First-principles data

Formula	Space group	System	Method	Remark	Result
Se8 Sn3 Te1	No. 166	antimony substitutional on tellurium, defect formation energy minimized over growth conditions	r2SCAN+rVV10 with HSE06 band edges	further charges may be stable	defect formation energy ΔH<sub>D</sub>,q (q = +1, E<sub>F</sub> = E<sub>V</sub>) -0.09 eV
Ba3 Hf2 O7	No. 139	barium vacancy, Wyck. 4e, frac. coords [0, 0, 0.19]	r2SCAN with HSE06 band edges	-	zero-phonon line (ZPL) for electron capture at q = -1 4.14 eV; reorganization energy for electron capture by the q = -1 defect 1.25 eV; average phonon energy for electron capture in charge state -1 46 meV; lower bound on the HR factor for electron capture at charge -1 27.5; classical nonradiative multiphonon (NMP) barrier for electron capture in charge state -1 1.66 eV; PL band maximum ħω_max for radiative capture of a CBM electron in charge state -1 2.89 eV